* reduced-density amorphous InGaZnO₄ (ρ = 4.75 g cm⁻³), O atom (bonded to 2 In, 1 Ga and 1 Zn; 3.06 Å from the defect) at interstitial H (charge -1; as a hydroxyl; nearest metals Zn at 2.5 Å, In at 2.6 Å, Zn at 2.6 Å, In at 3.0 Å and Zn at 3.0 Å): LAK on r²SCAN geometries (remark: such values missed their lab check; a learned potential made the glass; it may ionize in a larger cell; metals trap two of the electrons, and in HSE06 such forms are almost never as stable as charge +1) quadrupole coupling C_Q of ¹⁷O -2.36 MHz